According to PBE, a neutral Fe-on-Mg antisite in MgFeO2 (space group R-3m) (supercell size: 28 atoms) has a mean radial displacement of the defect's first coordination shell (positive outward) of 0.060 Å and a max. displacement of host atoms of 0.185 Å.